First-principles data

| Crystal | Space group | Case | Theory | Remark | Result |
|---|---|---|---|---|---|
| carbon diffusing through bulk ruthenium | - | - | RPBE | the same calculation in r2SCAN missed its lab check | diffusion barrier of interstitial C 1.39 eV |
| hydroxylated hexagonal La2O3(0001) (10.0 OH/nm²) | - | O atom (in CHO2; bonded to C; accepting an H bond from O) of reacted HCOOH (split into CHO2 (on La) and H (on O)), areal coverage of 0.83 per square nanometer | PBEsol ΔSCF on r²SCAN+rVV10 geometries | not checked against measurements; one of several forms of this termination; the surface is metastable, as it has a lower form; other products may be lower; a little less sure, as it converged slowly | chemical shift ΔE_b of the oxygen 1s binding energy relative to oxygen bonded to carbon in HCOOH vapour -3.70 eV |
| CCHCHCHC on Al/Ir-terminated IrAl(110) with 15.6 preadsorbed Al atoms/nm² | - | in-plane cell area 1.02 nm² | rev-vdW-DF2 | this method missed its lab check on clean surfaces | formation energy (reference species: CH4(g), H2(g)) 5.90 eV; adsorption energy penalty vs. the clean surface (positive = weaker binding) 0.23 eV |
| a-InZnO (In:Zn = 1:5) | - | O atom (neighbours Zn at 1.86 Å (which has 2 O), Zn at 2.01 Å (4 O), Zn at 2.01 Å (4 O), In at 2.15 Å (5 O); 3.23 Å from the defect) at interstitial H (charge -1; as H on metal; nearest metals Zn at 1.7 Å, Zn at 1.7 Å, Zn at 1.9 Å, Zn at 3.1 Å and Zn at 3.2 Å) | HSE06 on r²SCAN geometries | such values missed their lab check; a learned potential made the glass; usually not the lowest form at this charge | electric quadrupole coupling constant C_Q of the O-17 nucleus -2.88 MHz; EFG tensor asymmetry 0.53 |
| monoclinic ZrO2 | - | In_Zr center, charge 0, spin 1/2, about C1 symmetry, nucleus: Zr with 7 O at 2.09 to 2.20 Å, 2.09 Å from the atom with the most spin | HSE06 | a lower, rearranged state exists; the isotropic part is numerically unsure by about 3 MHz; the isotropic part lacks core polarization | isotropic ⁹¹Zr HFCC 12.6 MHz |
| amorphous InGaZnO_x (In/Ga/Zn molar ratio 1/1/2) | - | mean spectrum of 8 random O atoms, defect-free quenched configuration #8, spectral broadening 1 eV, measured ZnO peak used as the energy calibration standard | LAK with a full core hole on r²SCAN geometries | not checked against measurements; a learned potential made the glass | O K-edge XAS peak cross-section (1st of 2 peaks) 0.83 Mb; σ_abs at O K-edge peak 2 of 2 0.75 Mb |
| clean β-Ga2O3(010) surface | - | etch step *Ga + *OH + HCl(g) → *Ga-Cl + H2O(g) (HCl turning OH into H2O; once the site has reacted with 1 HCl), simulation cell of 1.37 nm² | HSE06-D3(BJ)//r²SCAN+rVV10 | the surface is metastable, as it has a lower form | theoretical pre-reaction bandgap of the thin slab with surface states 3.04 eV; highest occupied orbital energy of the initial slab on the absolute vacuum scale -7.39 eV; E_LUMO − E_vac of the slab before reaction -4.35 eV; theoretical electronic band gap of the thin slab in the transition structure, with surface states included 3.06 eV; theoretical thin-slab band gap including surface states after the reaction step and removal of any gaseous product 3.02 eV; highest occupied energy level of the slab relative to vacuum after the reaction step and removal of any gaseous product -7.54 eV |
| cubic Y2O3 | Ia-3, cubic | nearest-neighbor V_O–V_Y pair, charge -2, spin 1/2, on the Y site with 6 O at a mean 2.28 Å, about C1 symmetry, nucleus: Y with 5 O at 2.22 to 2.30 Å, 4.2 Å from the atom with the most spin | r²SCAN on HSE06 geometries | - | spin density integrated over the atom's Voronoi cell 0.262 electrons |
| amorphous InGaZnO4 with a low mass density of 5.24 g cm⁻³ | - | O atom (neighbours Ga at 1.85 Å (which has 4 O), In at 2.06 Å (4 O), In at 2.10 Å (4 O); 2.82 Å from the defect) at an O vacancy with one H 3.7 Å away (charge -1; as H on metal; the missing O was bonded to 1 In and 2 Zn; the metals nearest to the vacant site are In at 1.7 Å, Zn at 1.8 Å, Zn at 1.9 Å, Zn at 2.5 Å and Zn at 3.2 Å) | LAK ΔSCF on r²SCAN geometries | not checked against measurements; a learned potential made the glass; metals trap two of the electrons, and in HSE06 such forms are almost never as stable as charge +1; without the cell's charged background, about 0.2 eV higher per unit of positive charge | O 1s binding energy relative to the average for oxygen in the defect-free film 0.27 eV |
| diamond cubic Si | - | nearest-neighbor Au_Si–Te_Si pair, 0 charge state, S = 1/2, symmetry close to Cs | PBEsol on HSE06 geometries | - | sum of Au atomic spin populations 0.16 electrons; sum of Si atomic spin populations 0.83 electrons; sum of Te atomic spin populations 0.01 electrons |
| unmodified platinum (111) | - | ordered monolayer of the phosphonic acid C12H27O3P (R-PO(OH)2 → RPO3H* + ½ H2, R = dodecyl), 3.75 × 10¹⁴ molecules/cm², 1 per cell | optB88-vdW on rev-vdW-DF2 geometries | this kind of calculation missed its lab check; such changes were mostly too negative; noisy by about 0.05 eV | work-function modification Δϕ due to the coating -1.76 eV |
| HfZrO4 | Pc | N on O's site, on the O site with 2 Hf + 2 Zr neighbours at a mean 2.19 Å, net spin 1 μB at charge +6 and 0 μB at charge +5 | DD-r²SCAN | it has rearranged away from the named sites; one charge is never the lowest (negative U); an unsure charge correction; a lower structure may be missing; such values missed their lab check | vertical transition energy for radiative electron capture, initial charge state +6 4.49 eV |